Simulation summary

Compound & Space group & System & Method & Remark & Result & experimental value \\
\hline
Ge3SeTe2 & P3m1 & - & rSCAN & - & reciprocal of the direction-averaged inverse hole effective mass 0.283 m_0 & - \\
AlIn & Amm2 & - & PET-OMAD-S (machine-learned potential) & - & configurational energy (Pmma ordering taken as zero) 11.49 meV/atom & - \\
Sr3Al2O6 & I4/mmm & +1.2% biaxial strain in the (100) plane & r²SCAN & - & calculated electronic band gap 2.51 eV & unstrained Sr3Al2O6 (Pa-3): band gap = 6.3 eV \\
Nb2VN3 & Cm & -1.2% uniaxial strain along [100] & PBEsol & - & volume 9.7 Å3/atom & - \\
TaMnC & P-62m & - & PET-OMat-S (machine-learned potential) & - & ΔH$_{f}$ -0.33 eV/atom & - \\
Ag$_{3}$Al$_{5}$ & Cm & - & r²SCAN & - & distance from silver to the closest atom in its first coordination shell 2.719 Å; largest Ag–ligand distance in the first coordination shell 2.928 Å & - \\
TlInAl$_{2}$Po$_{4}$ & P4/mcc & - & PET-MAD-S 1.6 (machine-learned potential) & - & Γ-point frequency of the computational cell's topmost phonon branch 325.6 1/cm; configurational energy (I422 ordering taken as zero) -1.574 meV/atom & - \\
VAg6In & P4/mmm & - & HSE06 & not the ground state & magnetic moment per atom 0.44 μB/atom & - \\
C$_{8}$H$_{12}$P$_{4}$ & P-1 & - & rVV10 & - & volume 12.1 Å3/atom & - \\
SnAl$_{2}$GeP$_{4}$ & Fmm2 & - & LDA & - & mean density of states in a window of roughly ±0.2 eV centred on E$_{F}$ 0.176 states/eV per atom & - \\
TaFe$_{6}$Ga & P4/mmm & uniaxial strain ε = -3% along [001] & r²SCAN & - & calculated electronic band gap 0.00 eV & - \\
L12 Ni$_{3}$Fe & - & +4.5% (111) biaxial strain & EAM (force field) & - & E$_{strain}$ 57.76 meV/atom; mean in-plane stress σ$_{∥}$ (positive = tensile) 15.63 GPa & - \\
Fe$_{3}$Pt$_{4}$Cu & P4/mmm & - & PBEsol & - & S-wave velocity of the polycrystalline material 2.534 km/s; Debye temperature from elastic constants 355.5 K & - \\
MgCdRh$_{8}$Zn$_{4}$Si$_{2}$ & I4/mmm & - & SevenNet-l3i5 (machine-learned potential) & - & G$_{Hill}$ 54.31 GPa; Young's modulus (Voigt–Reuss–Hill average) 147.2 GPa; C$_{11}$ 276.1 GPa; C$_{12}$ 135.7 GPa; C$_{13}$ 151.5 GPa; C$_{33}$ 163.6 GPa & - \\
Nb$_{6}$Cr & C2/m & +1% (010) biaxial strain & PBEsol & - & mean density of states in a window of roughly ±0.2 eV centred on E$_{F}$ 1.272 states/eV per atom; E$_{strain}$ 2.303 meV/atom; mean in-plane stress σ$_{∥}$ (positive = tensile) 2.309 GPa & - \\
potassium tetrachloroplumbate(II) & C2/m & - & HSE06 & - & volume 32.4 Å3/atom & - \\